Simulation summary

At the optPBE-vdW level, intermetallic Pt3Ag7 (#38) (remark: doubtful: it includes the strain energy of another functional's geometry) shows an E_form of 0.05 eV per atom.
According to r2SCAN, Nb2Ru5Al (Pmmm) has an E_form of -0.30 eV per atom.
At the TM level, Hg2Zn3Se3Te2 (R3m) (remark: doubtful: it includes the strain energy of another functional's geometry) shows an E_form of -0.29 eV per atom.
At the MACE-MPA-0 (machine-learned potential) level, niobium triselenide (#11) (remark: doubtful: it includes the strain energy of another functional's geometry) shows an E_form of -0.64 eV per atom.
According to rVV10, VSn2S6 (R-3) has an E_form of -0.59 eV per atom.
At the MACE-MPA-0 (machine-learned potential) level, Ca2Cu2ZnO2S2 (#139) shows an E_form of -1.47 eV per atom.
At the r2SCAN level, the strontium manganese zinc phosphide SrMnZnP (#129) shows an E_form of -0.56 eV per atom.
At the RPA@r2SCAN level, AlB4NP4 (R3m) shows an E_form of -0.18 eV per atom.
According to LDA, the palladium cobalt nickel germanide PdCo2NiGe4 (#6) has an E_form of -0.38 eV per atom.
At the MS-B86bl level, Zr5WZn2 (I4/mmm) shows an E_form of -0.07 eV per atom.
At the r2SCAN level, the cesium sodium sulfide Cs3NaS2 (#115) shows an E_form of -1.12 eV per atom.
At the PBEsol level, the niobium cobalt boride NbCo2B4 (#71) shows an E_form of -0.60 eV per atom.
At the rMS-RPBEl level, ZnInSbSe (#160) shows an E_form of -0.24 eV per atom.
According to LDA, V4WC4N (R-3m) has an E_form of -0.65 eV per atom.
According to PET-OMat-S (machine-learned potential), IrCoNi4Al6 (I4mm) has an E_form of -0.68 eV per atom.
According to HSE06, Ni2MoS2Se4 (P3m1) (remark: doubtful: it includes the strain energy of another functional's geometry) has an E_form of -0.33 eV per atom.
At the SevenNet-l3i5 (machine-learned potential) level, SbSO (I4/mmm) shows an E_form of -0.73 eV per atom.
At the RPA@r2SCAN level, dimanganese nitride (#194) shows an E_form of -0.28 eV per atom.
According to optB88-vdW, Ba2CdN2 (I4/mmm) (remark: doubtful: it includes the strain energy of another functional's geometry) has an E_form of -0.47 eV per atom.
At the SevenNet-l3i5 (machine-learned potential) level, the vanadium nickel silicide VNi2Si3 (#122) shows an E_form of -0.35 eV per atom.
At the HSE06 level, the niobium tin sulfide NbSn2S6 (#162) (remark: doubtful: it includes the strain energy of another functional's geometry) shows an E_form of -0.56 eV per atom.
At the rev-vdW-DF2 level, InSbTe3 (#36) shows an E_form of -0.18 eV per atom.
At the PBEsol level, intermetallic BaAgSn6 (#123) shows an E_form of -0.23 eV per atom.
According to PBEsol, Fe2CoPt3Ni2 (R3m) has an E_form of 0.01 eV per atom.